First-principles data

Calculations on LiBiTi2O6 (R3, no. 146) ((0001)-plane biaxial strain: +3%) with DFT-PBE yield a hole effective mass (harmonic mean over directions) of 2.174 m_e. With DFT-PBE, we obtain for MgZn4O5 (R3m) (+3% biaxial strain in the (0001) plane) a hole effective mass (harmonic mean over directions) of 0.523 m_e, a strain-induced change in total energy of 15.71 meV per atom and a mean biaxial stress (tension positive) of 6.756 GPa. Calculations on Hf2SnSiO8 (I-4m2, no. 119) with DFT-PBE yield a hole effective mass (harmonic mean over directions) of 3.572 m_e. Calculations on Ca3BiPO8 (R3m, no. 160) with DFT-PBE (remark: doubtful) yield a hole effective mass (harmonic mean over directions) of 4.211 m_e.